Computed values

| Compound | Space group | Functional | Valence spin splitting [meV] | Valence spin splitting coefficient α [eV Å] | Conduction spin splitting [meV] | Conduction spin splitting coefficient α [eV Å] |
|---|---|---|---|---|---|---|
| monoclinic CaBrCl | P21/m, monoclinic | r²SCAN + spin-orbit coupling | 0.00 | 0.00 | 0.00 | 0.00 |